First-principles data

compound, system, method, remark, "log10 of the reactive sticking coefficient at 300 °C, neglecting site blocking by the layer"
the reaction HCHO* → CH2* + O* on Ru(0001) precovered with 1.3 PhEt per nm², "1.59 nm² cell, PhEt: ethylbenzene", harmonic transition-state theory on RPBE//rev-vdW-DF2, any barrier to entering the layer is left out, -7.1
the reaction HCHO* → CH2* + O* on Mo(110) precovered with 2.3 acac per nm², "1.75 nm² cell, acac: acetylacetonate", harmonic transition-state theory on r²SCAN+rVV10//rev-vdW-DF2, the same calculation in rev-vdW-DF2 missed its lab check on clean surfaces' barriers; the layer has a lower arrangement that the search missed; any barrier to entering the layer is left out, 0.0